Computed values

Compound, Space group, Case, Theory, Density of states N(E) averaged over approximately E_F ± 0.4 eV [states/eV per atom]
Au5GaSn4, "P1, #1", -, r2SCAN-L, 0.405
MgLa2Al7, "P-4m2, #115", "substitutional Ga on the Al site (site 1 of 5), 1 in every 28 substituted", HSE, 0.394
titanium trialuminide, "I4/mmm, #139", "substitutional vanadium on the Ti site (site 1 of 2), 25% V doping", HSE, 0.283
Ta3Nb4C2N5, P3m1, "S substituting for N (site 1 of 5), 6.67% S", HSE, 0.251